Task: estimate the ωB97M-V/SMD//B3LYP-D4 result for the transition state in the aqueous cleavage of the Si-O bond of Si(CH3)3-OSiH3 (a cluster model of a low-k organosilicate) by H2F3⁻ (3 further explicit waters, etchant at 1 mol/L, direct path with no adduct; at this point: Si-F forms, Si-O breaks and 2 H transfers).
Answer: WBI(Si–O_leaving) 0.44, IAO net charge q(Si) of the central atom 1.53 e, net atomic charge of the leaving O from IAO population analysis -0.93 e and Wiberg bond index of the forming Si–F bond 0.25

Task: estimate the r2SCAN meta-GGA result for slip by 1/3[$\bar{1}$2$\bar{1}$0] on the (10$\bar{1}$0) plane in hexagonal Ti (space group P6$_{3}$/mmc) (remark: not checked against measurements; this method probably overstates the magnetism).
Answer: unstable SFE with out-of-plane relaxation only 294 mJ/m², normalized displacement at the GSFE curve maximum, with atoms relaxed only normal to the fault plane 0.35 and peak restoring shear stress from the GSFE curve, normal-only relaxation 4.22 GPa

Q: What does ωB97M-V//ωB97X-D3(BJ) give for anion dissociation (PdBr$_{2}$⁻ → PdBr⁻ + Br, gas phase) (remark: not checked against measurements)?
A: The ΔE$_{diss}$(0 K) is 3.81 eV.

Q: What does r²SCAN with a full core hole give for an O atom (of a hydroxyl; neighbours Zn at 1.94 Å (which has 4 O), Zn at 2.22 Å (5 O), In at 2.26 Å (6 O); H at 0.991 Å; 0.99 Å from the defect) at interstitial H (charge +1; as a hydroxyl; nearest metals Zn at 2.2 Å, Zn at 2.3 Å, Zn at 2.4 Å, In at 2.8 Å and In at 2.9 Å) in amorphous oxide with a metal composition of In:Ga:Zn = 5:1:6 (1 eV broadening, energy scale calibrated to ZnO's measured peak) (remark: such values missed their lab check; a learned potential made the glass)?
A: The O K-edge absorption onset at a cross section of 0.25 Mb is 533.41 eV, the normalized first moment of the O K-edge XAS spectrum over 528–548 eV is 539.34 eV, the energy position of peak 1 of 2 in the O K-edge X-ray absorption near-edge structure is 538.3 eV and the photon energy of O K-edge absorption peak 2 of 2 is 543.8 eV.

Task: estimate the r²SCAN+rVV10 result for Sn incorporated on the W sublattice in 2H-WSe$_{2}$ (space group P6$_{3}$/mmc).
Answer: distance between Sn and its nearest neighbor Se in the +1 charge state 2.64 Å, off-center distance of the Sn dopant, charge state +1 0.11 Å, distance between Sn and its nearest neighbor Se in the -1 charge state 2.61 Å, off-center distance of the Sn dopant, charge state -1 0.17 Å, distance between Sn and its nearest neighbor Se in the -2 charge state 2.62 Å and off-center distance of the Sn dopant, charge state -2 0.05 Å

Task: estimate the ωB97M-V/SMD//B3LYP-D4 with no outer waters and a literature proton hydration energy result for the aqueous half-reaction [Ce(H2PO4)(H2O)8]³⁺ + e⁻ ⇌ [Ce(H2PO4)(H2O)7]²⁺ + H2O (ligand, in any protonation state: phosphate) (remark: this method missed its lab check; the method's mean absolute error on like measurements is 0.49 V).
Answer: standard-state reduction potential referenced to SHE 2.53 V

Q: What does RPBE on r²SCAN geometries give for Ru incorporated on the Ti sublattice in orthorhombic TiSi$_{2}$ (space group Fddd) (rich limits set by the pure elements or spontaneous vacancies, ignoring other compounds) (remark: not checked against measurements)?
A: The solution energy of Ru under Ti-rich conditions, relative to bulk Ru is 0.38 eV and the solution energy of Ru under Si-rich conditions, relative to bulk Ru is -1.17 eV.

Q: What does DFT (PBEsol) give for diffusion of the Al vacancy along the coincidence interface of Al3Sc(111) with Ta-terminated WC-type TaN(0001) (matched at 1:4 surface cells, rotated by 0°, TaN strained by -1.6% and -1.6%) (remark: the same calculation in r2SCAN missed its lab check; an idealized interface)?
A: The segregation energy referenced to the identical defect in bulk Al$_{3}$Sc (negative values favor segregation) is 0.28 eV.